First-principles data

Within hybrid DFT (HSE06), a Si atom (bonded to 1 O at 1.68 Å and 3 Si at 2.30 to 2.33 Å; 3.9 Å from the defect's centre; 1.1 Å into the Si from the interface) at a Si vacancy (charge -1; spin moment 1 μB; 1.0 Å into the Si from the interface) in a stack of SiO2 on (110)-oriented Si (remark: one small model of the interface) is found to have an IAO-derived net atomic charge q(Si) in the ground state of 0.46 e. Within RPBE//r2SCAN+rVV10, the ligand transfer F* + SiCl4 → Cl* + SiFCl3, which hands Cl to a top Hf atom (originally bonded to 5 F and 3 O) on fluorinated (-111) facet of m-HfO2 carrying 18.3 F per square nanometre (1.31 nm² cell) (remark: not checked against measurements; other bonds change too; the product has a lower form; the starting site has a lower form; the surface is metastable, as it has a lower form) is found to have a reaction energy from the separated reactants to the separated products of 1.12 eV and an energy of the desorbed gaseous product relative to its adsorbed state of -0.19 eV. Within r2SCAN ΔSCF on r2SCAN+rVV10 geometries, a Cl atom (in Cl3Hf; bonded to Hf, and to Ti of the surface; one of 2 alike) of the adsorbed product of the step HfCl4 → HfCl3* + Cl* on clean (110) face of TiO2 in the rutile structure (coverage 0.87 per nm²) (remark: not checked against measurements; the product may have lower forms) is found to have a Cl 2p3/2 binding energy shift relative to Cl bonded to Hf in gas-phase HfCl4 of -1.78 eV, a Cl 2p3/2 BE shift, initial-state part (reference: Cl bonded to Hf in gas-phase HfCl4) of -0.28 eV and a screening term in ΔE_B(Cl 2p3/2) relative to Hf-bound Cl in HfCl4(g) of -1.50 eV. the gas-phase ion-pair formation e⁻ + HfCp2(NH2) → HfCp(NH2)⁺ + Cp⁻ + e⁻ was studied in ωB97M-V//ωB97X-D3(BJ) (remark: not checked against measurements), where its 0 K thermochemical limit for the reaction equals 8.85 eV.